Simulation summary

| crystal | method | result |
|---|---|---|
| Pnma GeSe(100) on F-43m CdTe(110) | r2SCAN+rVV10 with HSE06 band edges | VBM of GeSe relative to CdTe 0.667 eV; CBM of GeSe relative to CdTe 0.708 eV |
| film of rhombohedral Ba3Nb2O8(0001) on trigonal La2O2Se(0001), coincidence cell 2 | r2SCAN+rVV10 with HSE06 band edges | VBM of Ba3Nb2O8 relative to La2O2Se -2.79 eV; CBM of Ba3Nb2O8 relative to La2O2Se 0.135 eV |
| film of tetragonal Ba2SnO4(001) on tetragonal TeO2(101) | r2SCAN+rVV10 with HSE06 band edges | VBM of Ba2SnO4 relative to TeO2 -0.000544 eV; CBM of Ba2SnO4 relative to TeO2 0.296 eV |
| P21/c TaON(111) on Immm Li2PdO2(001) | r2SCAN+rVV10 with HSE06 band edges | VBM of TaON relative to Li2PdO2 -0.121 eV; CBM of TaON relative to Li2PdO2 -0.290 eV |
| film of half-Heusler LiZnP(110) on cubic GaN(110) | r2SCAN+rVV10 with HSE06 band edges | VBM of LiZnP relative to GaN 2.01 eV; CBM of LiZnP relative to GaN 0.860 eV |
| film of cubic BaTe(100) on cubic RbCaF3(100) | r2SCAN+rVV10 with HSE06 band edges | VBM of BaTe relative to RbCaF3 4.95 eV; CBM of BaTe relative to RbCaF3 -1.72 eV |
| F-43m ScPdSb(110) on R-3m RbLaSe2(10-14) | r2SCAN+rVV10 with HSE06 band edges | VBM of ScPdSb relative to RbLaSe2 2.09 eV; CBM of ScPdSb relative to RbLaSe2 -0.377 eV |
| film of orthorhombic Sr3Sn2O7(100) on cubic SrTiO3(100) | r2SCAN+rVV10 with HSE06 band edges | VBM of Sr3Sn2O7 relative to SrTiO3 -0.481 eV; CBM of Sr3Sn2O7 relative to SrTiO3 0.314 eV |
| film of tetragonal MgAs4(101) on tetragonal AgAlS2(110), coincidence cell 2 | r2SCAN+rVV10 with HSE06 band edges | VBM of MgAs4 relative to AgAlS2 1.30 eV; CBM of MgAs4 relative to AgAlS2 -0.487 eV |
| film of cubic CdSe(110) on monoclinic SrBi2O4(100), coincidence cell 2 | r2SCAN+rVV10 with HSE06 band edges | VBM of CdSe relative to SrBi2O4 0.404 eV; CBM of CdSe relative to SrBi2O4 -1.74 eV |
| film of orthorhombic Sr2PdO3(001) on triclinic Nb2Se9(010) | r2SCAN+rVV10 with HSE06 band edges | VBM of Sr2PdO3 relative to Nb2Se9 -0.891 eV; CBM of Sr2PdO3 relative to Nb2Se9 -0.349 eV |
| film of orthorhombic BaSiN2(010) on orthorhombic BaTiO3(010) | r2SCAN+rVV10 with HSE06 band edges | VBM of BaSiN2 relative to BaTiO3 2.60 eV; CBM of BaSiN2 relative to BaTiO3 3.23 eV |
| film of tetragonal Ba2ZnN2(001) on cubic BaSnO3(100) | r2SCAN+rVV10 with HSE06 band edges | VBM of Ba2ZnN2 relative to BaSnO3 2.04 eV; CBM of Ba2ZnN2 relative to BaSnO3 0.641 eV |
| film of tetragonal GeO2(101) on hexagonal PbI2(0001) [4H polytype] | r2SCAN+rVV10 with HSE06 band edges | VBM of GeO2 relative to PbI2 -1.92 eV; CBM of GeO2 relative to PbI2 -0.366 eV |
| film of cubic BaF2(111) on rhombohedral Sb2Te3(0001), coincidence cell 2 | r2SCAN+rVV10 with HSE06 band edges | VBM of BaF2 relative to Sb2Te3 -4.44 eV; CBM of BaF2 relative to Sb2Te3 4.19 eV |
| film of cubic BaF2(110) on tetragonal Ba3In2O6(001) | r2SCAN+rVV10 with HSE06 band edges | VBM of BaF2 relative to Ba3In2O6 -3.81 eV; CBM of BaF2 relative to Ba3In2O6 2.91 eV |